{"formula": "gallium nitride", "case": "Si atom occupying a N lattice site (Si_N), charge 0, spin 1/2, about C1 symmetry, nucleus: Ga with 4 N at 1.93 to 1.95 Å, 4.99 Å from the atom with the most spin", "xc": "HSE", "remark": "the isotropic part lacks core polarization", "isotropic ⁶⁹Ga hyperfine coupling a [MHz]": 22.7, "axial ⁶⁹Ga hyperfine coupling b (A∥ = a + 2b) [MHz]": 3.50}
{"formula": "beta-gallium oxide", "sg": "#12", "case": "O self-interstitial (Oᵢ), charge -1, spin 1/2, about Ci symmetry, nucleus: Ga with 6 O at 1.87 to 2.11 Å, 3.43 Å from the atom with the most spin, mean of 2 alike", "xc": "HSE", "remark": "this charge is never the stable one; the isotropic part lacks core polarization", "isotropic ⁶⁹Ga hyperfine coupling a [MHz]": -18.2, "axial ⁶⁹Ga hyperfine coupling b (A∥ = a + 2b) [MHz]": 0.87}